SrBi2O6 (P-31m), gap: HSE06, wavelength: 589, thickness: 500; r²SCAN with spin-orbit coupling, by independent particles and with the shift to HSE06's gap, where absorption reaches 1 per μm (remark: by direct transitions alone, 0.24 eV above the indirect gap); threshold energy hν for an absorption coefficient of 1 per μm including the spin-orbit interaction 3.07 eV
Ca2Pt3O8 (R-3m), gap: HSE06, wavelength: 589, thickness: 500; r²SCAN with spin-orbit coupling, by independent particles and with the shift to HSE06's gap, where absorption reaches 1 per μm (remark: by direct transitions alone, 0.34 eV above the indirect gap); threshold energy hν for an absorption coefficient of 1 per μm including the spin-orbit interaction 3.31 eV
Zn2Si2SbAs3 (C2), gap: G0W0, wavelength: 589, thickness: 500; r²SCAN with spin-orbit coupling, by independent particles and with the shift to G0W0's gap, where absorption reaches 1 per μm; threshold energy hν for an absorption coefficient of 1 per μm including the spin-orbit interaction 1.65 eV